Calculated properties

Within DFT (r2SCAN), an O atom (bonded to 2 In, 1 Ga and 1 Zn; 3.49 Å from the defect) at interstitial H (charge +1; as a hydroxyl; nearest metals Ga at 2.5 Å, Zn at 2.6 Å, Zn at 2.7 Å, In at 2.7 Å and Zn at 3.1 Å) in am-InGaZnO₄ (remark: not checked against measurements; a learned potential made the glass; without the cell's charged background, about 0.2 eV higher per unit of positive charge; with the core hole its sign may differ) is found to have an initial-state ΔBE(O 1s) vs. the O mean in the defect-free film of 0.06 eV and an O 1s binding energy shift in the initial-state approximation, relative to the same atom without the defect of 0.11 eV.

Within DFT-LDA, an antiparallel bilayer of GaS sliding from AbbA BaaB to AbbA CbbC stacking (stacking listed bottom to top, anions in uppercase) (remark: not checked against measurements) is found to have an in-plane lattice parameter a constrained to the monolayer value of 3.532 Å, a sliding barrier (out of AbbA BaaB stacking) of 14.24 meV per unit cell, a sliding barrier per area (out of AbbA BaaB stacking) of 1.318 meV/Å², a sliding barrier (out of AbbA CbbC stacking) of 11.04 meV per unit cell and a peak interlayer shear stress (out of AbbA BaaB stacking) of 300 MPa.

The reaction [C2H2N3]* + HfCp(NMe2)3 → NMe2* + [C2H2N3]Hf(C5H5)(NMe2)2 (HfCp(NMe2)3 = (cyclopentadienyl)tris(dimethylamido)hafnium) at a full inhibitor layer of 1,2,4-triazole (bound by triazole + OH* → C2H2N3* + H2O; 3.4 per nm²), less one molecule per cell, on amorphous SiO2 with 4.1 OH per nm² (1.45 nm² cell, gas at 10 Pa) was studied in transition-state theory on optB88-vdW//r2SCAN+rVV10 (remark: not checked against measurements; a higher saddle may lie on the way; an unconfirmed saddle; one patch of a glass that a learned potential made; the by-product is still bonded; the slab has a lower form; with estimated vibrations), where its log10 of the net rate per site in s⁻¹ at 150 °C, for this reaction in the absence of competing ones equals 1.1, its log10 of the net rate per site in s⁻¹ at 250 °C, for this reaction in the absence of competing ones equals 0.1 and its log10 of the net rate per site in s⁻¹ at 350 °C, for this reaction in the absence of competing ones equals -0.5.

Within RPBE//rev-vdW-DF2, the reaction SiF3I* → SiF3* + I* on Si-terminated tetragonal WSi2(112) (remark: the reactant is unbound in this method, so this means little) is found to have an ETS − EIS, with the adsorbed reactant as initial state of 0.42 eV.

Within r2SCAN+rVV10, a free-standing (10-10) film of 2 cation layers cut from hexagonal (P-3m1) La2O3 (pristine surface, indexed using lattice parameters 3.9, 3.9 and 6.1 Å) (remark: not checked against measurements; it may have no barrier to the lower form; only metastable) is found to have a tensile surface stress along the 3.93 Å in-plane lattice vector (compression negative) of 3.38 N/m, a surface stress perpendicular to the 3.93 Å cell edge (tensile positive) of -0.76 N/m and a shear surface stress abs(f12) (axis 1 along the 3.93 Å lattice vector) of 0.19 N/m.

A C atom (in a molecule with no bond to the surface; bonded to 3 H and C; one of 2 alike) of intact adsorbed Ru(EtCp)2 on bare, unpassivated (110) NiAl (adsorbate coverage of 1.08 per nm²) was studied in r2SCAN on r2SCAN+rVV10 geometries (remark: the hole is probably overscreened in this small cell), where its final-state Bader charge of C, including the core-hole charge equals -1.12 e and its Bader electron gain ΔN of the adsorbate in response to core ionization (overestimates the transferred charge) equals 0.26.

vanadium aluminum carbide MAX phase was studied in RPBE + Boltzmann transport (remark: the same calculation in r2SCAN missed its lab check), where its EMFP at 295 K, ∥ a (ρλ product / phonon-limited resistivity) equals 6.70 nm, its c-axis electron mean free path at 295 K, ρλ/ρph equals 5.49 nm, its current-weighted average electronic mean free path in the a direction at 295 K equals 7.68 nm and its electron mean free path along [001], weighted by contribution to the current, at 295 K equals 6.17 nm.

Within HSE06 on r2SCAN geometries, an O atom (bonded to 3 In and 1 Ga; 3.94 Å from the defect) at interstitial H (charge +1; as a hydroxyl; nearest metals Ga at 2.4 Å, In at 2.6 Å, Zn at 2.6 Å, Ga at 2.8 Å and In at 3.1 Å) in amorphous mixed oxide of indium, gallium and zinc in the atomic proportions 3:2:1 (remark: such values missed their lab check; a learned potential made the glass) is found to have a ¹⁷O quadrupole coupling C_Q (eQV_zz/h) of 2.59 MHz.

Within transition-state theory on rev-vdW-DF2//r2SCAN+rVV10, the reaction HfCp(NMe2)3 → Hf(C5H5)(NMe2)2* + NMe2* (HfCp(NMe2)3 = (cyclopentadienyl)tris(dimethylamido)hafnium) at a full inhibitor layer of benzaldehyde (bound by benzaldehyde → C7H5O* + ½ H2; 2.5 per nm²) on clean ruthenium (0001) surface (A = 1.57 nm², P = 10 Pa) (remark: not checked against measurements; no saddle was found; the inhibitors move aside, over an unknown barrier; the product can fall back, so it assumes a further step that takes 1 s; the products lie above the transition state; with estimated vibrations) is found to have a log10 of the net rate per site in s⁻¹ at 150 °C, for this reaction in the absence of competing ones of -38.9, a log10 of the net rate per site in s⁻¹ at 250 °C, for this reaction in the absence of competing ones of -35.4 and a log10 of the net rate per site in s⁻¹ at 350 °C, for this reaction in the absence of competing ones of -33.0.

The etch step (*Si)2(*SiH)SiCl + Cl2(g) → (*Si)2SiCl2 + *SiHCl (Cl2 breaking the Si-Si dimer bond) on (2×1) Si(100) with H on every dimer atom, one each (1.18 nm² surface cell) was studied in transition-state theory on HSE06-D3(BJ)//r2SCAN+rVV10 (remark: r2SCAN+rVV10 missed its lab check on barriers; a lower path may exist), where its log10 of the rate of passing over the activation barrier in s⁻¹ per available site, gas reactant at 1 Torr, 25 °C equals -2.8, its log10 of the rate of passing over the activation barrier in s⁻¹ per available site, gas reactant at 1 Torr, 250 °C equals -0.4, its log10 of the rate of passing over the activation barrier in s⁻¹ per available site, gas reactant at 1 Torr, 600 °C equals 1.0, its log10 of the rate constant (s⁻¹) from the adsorbed state at 25 °C equals 2.5, its log10 of the rate constant (s⁻¹) from the adsorbed state at 250 °C equals 6.7 and its log10 of the rate constant (s⁻¹) from the adsorbed state at 600 °C equals 8.9.

Within DD-PBE0, F on O's site in amorphous In-Ga oxide (In:Ga = 3:1) (at an O site originally bonded to Ga at 1.95 Å, In at 2.14 Å, In at 2.26 Å, In at 2.45 Å, Fermi level at the conduction band minimum, against ½F2 and ½O2) (remark: a learned potential made the glass; not checked against measurements; one site in one model) is found to have an energy of formation for charge state +1 of -0.81 eV.

An O atom (bonded to 3 In; 3.09 Å from the defect) at an O vacancy (charge 0; the missing O was bonded to 3 In and 1 Zn; nearest metals Zn at 1.7 Å, In at 2.1 Å, In at 2.1 Å, In at 2.6 Å and In at 3.5 Å) in amorphous mixed oxide of indium, gallium and zinc in the atomic proportions 2:1:1 was studied in LAK on r2SCAN geometries (remark: such values missed their lab check; a learned potential made the glass), where its ¹⁷O quadrupole coupling C_Q (eQV_zz/h) equals 4.25 MHz.